First-principles data

Compound & System & Method & Central atom–ligand distance d(Te–S) [Å] & S–Te–S angle [°] \\
\hline
gaseous Te(SH)2⁻ & doublet, anion of: bis(sulfanyl)tellurium & ωB97X-D3(BJ) & 2.585 & 150 \\
gaseous Te(SH)2 & name: bis(sulfanyl)tellurium & ωB97X-D3(BJ) & 2.358 & 102 \\